Experiment gives Cu2ZnGeS4 (I-42m) a band gap of 2.25 eV (stannite, 300 K, direct). Calculations on stannite copper zinc germanium sulfide in #121 with DFT-HSE06 yield a theoretical electronic band gap of 1.70 eV.